Simulation summary

| compound | symmetry | functional | CIE 1976 lightness | CIE 1976 a* coordinate | CIELAB b* | chroma C* |
|---|---|---|---|---|---|---|
| intermetallic Ag6Zn6In | P6/mmm, No. 191 | r2SCAN | 90 | 2 | 1 | 2 |
| MgScS2 (magnesium scandium sulfide) | R-3m, No. 166 | r2SCAN | 39 | 11 | -8 | 14 |